Calculated properties

- VMnB (P-62m): r2SCAN wavelength of the dip in R(λ) 550 nm, R at the reflectance dip 59 %
- ScRh2Al (Fm-3m): r2SCAN wavelength of the dip in R(λ) 500 nm, R at the reflectance dip 28 %
- Hf4C2Bi (R-3m): r2SCAN wavelength of the dip in R(λ) 430 nm, R at the reflectance dip 32 %
- D023 MgAg3: r2SCAN wavelength of the dip in R(λ) 460 nm, R at the reflectance dip 55 %